DFT results

When monoclinic SnP₂S₆ (#5) is calculated with r2SCAN+rVV10 (remark: without LO-TO splitting), the highest phonon wavenumber at q = 0 (without LO–TO splitting) is 606 cm-1.